First-principles data

Calculations on Cu(111) surface alloy with 25 at.% Mn in the outermost layer with PBEsol (remark: the added element's arrangement is assumed) yield an εd (surface-layer Cu, EF = 0) of -2.75 eV and an εd (surface-layer Mn, EF = 0) of -0.84 eV. With r2SCAN+rVV10, we obtain for an epitaxial Cu monolayer with the in-plane lattice constant of its Ir(111) substrate (remark: the added element's arrangement is assumed) an εd (surface-layer Cu, EF = 0) of -2.29 eV. With r2SCAN+rVV10, we obtain for an epitaxial Cu monolayer with the in-plane lattice constant of its Ta(110) substrate (remark: the added element's arrangement is assumed) an εd (surface-layer Cu, EF = 0) of -2.91 eV.